Q: What does a mean-field microkinetic model on rev-vdW-DF2 (worse than guessing on published processes) give for the thermal ALD cycle RuCl₄ / purge / N₂H₄ / purge for Ru on Ru(0001) (doses: 10 Pa for 2 s then 100 Pa for 10 s, with 5 s purges) (remark: this model missed its lab check; depends on steps whose barriers are unknown; by-products leave only because the model's crowding weakens their binding; unlimited, CVD-like growth from an endless supply of gas; the outcome rests on a by-product's vapour pressure, which is very unsure)?
A: The net growth per cycle of ruthenium at a deposition temperature of 400 °C is 37 atoms/nm².